Computed values

crystal, space group, case, theory, result
ThRh2, P63/mmc, -, DFT (r2SCAN), "u_rms,∥c(Th, 298 K) 0.082 Å; rms vibrational amplitude of thorium in a direction perpendicular to c at 298 K 0.094 Å; u_rms,∥c(Rh, 298 K) 0.088 Å; rms vibrational amplitude of rhodium in a direction perpendicular to c at 298 K 0.110 Å"
β-silver(I) molybdate, -, electrons, HSE06 with spin–orbit coupling, "S (600 K, doping 1e+18 cm⁻³) -626 μV K⁻¹; S (600 K, doping 1e+19 cm⁻³) -430 μV K⁻¹; S (600 K, doping 1e+20 cm⁻³) -252 μV K⁻¹; S (600 K, doping 1e+21 cm⁻³) -145 μV K⁻¹"
dolomite-type MgSn(BO3)2, -, -, DFT (r2SCAN), percent change in lattice parameter a per 1% change in volume 0.23; percentage lattice strain Δc/c at 1% volume dilatation 0.54
Na6(PO4)2·H2O, C2/c, -, DFT (r2SCAN), αe 3.69; electron polaron binding energy 196 meV; polaron effective mass m*p (electron) 1.1 m0; average energy of the polar longitudinal-optic modes 50 meV